Calculations on interstitial H in HgZnSe2 (Pna21) (in the growth that favours it most) with r2SCAN+rVV10 with HSE06 band edges yield an E_form (EF at midgap) of 1.18 eV.
With r2SCAN with HSE06 band edges, we obtain for Bi-site Pb in monoclinic Bi3In5S12 (C2/m) (site 4i at 0.45 0 0.29) a charge-state transition level (-/+) referenced to the VBM of 0.14 eV and a charge-state transition level (-/+) under the CBM of 1.95 eV.
With HSE06, we obtain for the O self-interstitial in ferroelectric orthorhombic hafnium(IV) oxide (remark: the host may rearrange around O_i(+2)) a magnetic moment (q = +2) of 0 Bohr magnetons.
With r2SCAN, we obtain for a (112)-oriented surface of triclinic HfZr3O8 (P-1) (terminated by 2 O, with 2 O and 2 O beneath) an outward relaxation of surface O atoms relative to the slab center of -0.01 Å.
With HSE06, we obtain for substitutional Au complexed with substitutional S in diamond cubic elemental silicon (remark: at or just beyond a band edge in HSE06) a charge-state transition level (+/2+) referenced to the VBM of 0.00 eV and a charge-state transition level (+/2+) under the CBM of 1.14 eV.
With r2SCAN with HSE06 band edges, we obtain for Sr on Ba's site in Ba2SrO3 (Immm) (in the growth that favours it most) an E_f(q = +1, EF = E_VBM) of -0.20 eV and an E_f(q = 0, EF = E_VBM) of -0.09 eV.
With HSE06, we obtain for F on S's site in BaAg2S2 (P-3m1) a charge-state transition level (0/+) referenced to the VBM of 1.95 eV and a charge-state transition level (0/+) under the CBM of 0.01 eV.
Calculations on diffusion of interstitial Ag in tetragonal AgMg2AlS4 (I-42m) (ion charge: 1, path: the easiest) with HSE06 on a learned potential's paths yield an activation energy for migration of 0.17 eV.
Calculations on Cd-site Pr in orthorhombic CdZnS2 (Pmc21) (in the growth that favours it most) with r2SCAN with HSE06 band edges yield an E_form (EF at midgap) of 0.78 eV.
Calculations on a vacant O site complexed with the H interstitial in corundum (aluminum(III) oxide) with PBE0 (remark: the atom fills the vacancy) yield a binding energy Eb (isolated defects minus complex) for Va_O[0] + H_i[+] ⇌ (Va_O–H_i)[+] of 3.42 eV.
With r2SCAN with HSE06 band edges, we obtain for La on Ba's site in BaSi7N10 (Pc) (remark: further charges may be stable) a no. of unpaired electrons for defect charge +1 of 0.00 and a no. of unpaired electrons for defect charge 0 of 1.
With r2SCAN, we obtain for a (100)-oriented surface of orthorhombic Ba5ZrN4F2 (Amm2) (terminated by a half layer of BaF2, with Ba2N beneath) a surface energy per unit area of 0.55 J/m².
Calculations on Zn-site Li in tetragonal Zn2GeSiN4 (I-4) (site 2c at 0 0.5 0.25) with r2SCAN with HSE06 band edges (remark: further charges may be stable) yield a luminescence band width at room temperature for capture of an electron by the defect with charge 0 of 0.54 eV.
With r2SCAN+rVV10 with HSE06 band edges, we obtain for interstitial Mg in Na14Mg2Te9 (P-3) (remark: further charges may be stable) a charge-state transition level (+/2+) referenced to the VBM of 2.20 eV, a charge-state transition level (+/2+) under the CBM of 0.83 eV, a charge-state transition level (0/+) referenced to the VBM of 2.33 eV and a charge-state transition level (0/+) under the CBM of 0.70 eV.
With r2SCAN+rVV10, we obtain for the (100) surface of AgGeSeS2 (C2/m) (ending in S over S and Ag) an outward relaxation of surface S atoms relative to the slab center of 0.06 Å.
With r2SCAN with HSE06 band edges, we obtain for F on Se's site in Cu2CdSnSe2S2 (C2) (in the growth that favours it most) (remark: further charges may be stable) an E_form (EF at midgap) of 1.04 eV.